Task: estimate the DFT-r2SCAN result for ThCoH4 (P21/m).
Answer: energy of formation -0.43 eV per atom

Task: estimate the DFT-r2SCAN result for ZrNiPt2 (I4/mmm).
Answer: energy of formation -0.87 eV per atom

Task: estimate the DFT-PBEsol result for SrAcAlO4 (I4mm).
Answer: energy of formation -3.21 eV per atom

Q: What does DFT-r2SCAN give for Na2NiP2 (P21/c)?
A: The energy of formation is -0.49 eV per atom.

Task: estimate the DFT-r2SCAN result for K2Cr2O7 (C2/m).
Answer: energy of formation -2.00 eV per atom
In experiments on K2Cr2O7 (P-1), the formation enthalpy is -2061.5 kJ/mol, or -1.9424 eV/atom (298.15 K).

Task: estimate the r2SCAN+rVV10 result for Na2Tl2SiSe4 (P21212).
Answer: energy of formation -0.78 eV per atom

Task: estimate the DFT-r2SCAN result for Co2CuGe (I4/mmm).
Answer: energy of formation 0.06 eV per atom

Task: estimate the DFT-PBEsol result for K4SrHg4C24 (P6/mmm).
Answer: energy of formation -0.10 eV per atom

Task: estimate the DFT-r2SCAN result for YB3C3 (Cmme).
Answer: energy of formation -0.32 eV per atom

Q: What does DFT-HSE06 give for CuInSnS4 (Imma)?
A: The energy of formation is -0.55 eV per atom.

Task: estimate the DFT-HSE06 result for Th7O12Se2 (P-6) (no spin).
Answer: energy of formation -3.69 eV per atom

Task: estimate the r2SCAN+rVV10 result for KBiCo2O6 (P312).
Answer: energy of formation -1.35 eV per atom

Task: estimate the r2SCAN+rVV10 result for CsTlRe2O8 (R-3).
Answer: energy of formation -1.81 eV per atom

Q: What does DFT-r2SCAN give for dhcp FeH (P63/mmc)?
A: The energy of formation is 0.07 eV per atom.

Q: What does r2SCAN+D4 give for alpha-ZrNI?
A: The energy of formation is -1.68 eV per atom.

Q: What does r2SCAN+rVV10 give for TcAlSi (C2/m)?
A: The energy of formation is -0.65 eV per atom.

Task: estimate the r2SCAN+rVV10 result for 1T-LiTiS2.
Answer: energy of formation -1.65 eV per atom

Q: What does r2SCAN+rVV10 give for LiSb5S8 (P-1)?
A: The energy of formation is -0.45 eV per atom.

Q: What does DFT-r2SCAN give for Sr2TiNbO5S (P4mm)?
A: The energy of formation is -2.96 eV per atom.

Q: What does r2SCAN+rVV10 give for CuBeF4 (P21/c)?
A: The energy of formation is -2.66 eV per atom.

Task: estimate the DFT-PBEsol result for NbNi2Ir (Pmmn).
Answer: energy of formation -0.42 eV per atom

Q: What does DFT-r2SCAN give for Ba7B16O31 (P1)?
A: The energy of formation is -2.85 eV per atom.

Task: estimate the DFT-r2SCAN result for Na3PdC2 (P-31m).
Answer: energy of formation 0.01 eV per atom

Q: What does DFT-r2SCAN give for ScHfN2 (P63/mmc)?
A: The energy of formation is -2.04 eV per atom.

Task: estimate the r2SCAN+rVV10 result for BiTaO4 (C2/c).
Answer: energy of formation -2.44 eV per atom

Task: estimate the DFT-PBE result for PdPt3 (Pm-3n).
Answer: energy of formation 0.23 eV per atom

Q: What does DFT-r2SCAN give for NaLiBeF4 (R-3)?
A: The energy of formation is -3.27 eV per atom.

Task: estimate the DFT-r2SCAN result for Ra2IF3 (P-3m1).
Answer: energy of formation -3.58 eV per atom

Q: What does DFT-r2SCAN give for CsTa(PO4)2 (C2/m)?
A: The energy of formation is -2.69 eV per atom.

Task: estimate the DFT-r2SCAN result for KCu6Se6 (Fmmm).
Answer: energy of formation -0.33 eV per atom

Task: estimate the r2SCAN+rVV10 result for InBF4 (P4/nmm).
Answer: energy of formation -2.72 eV per atom

Q: What does DFT-r2SCAN give for Sr2AuN (Cmcm)?
A: The energy of formation is -0.75 eV per atom.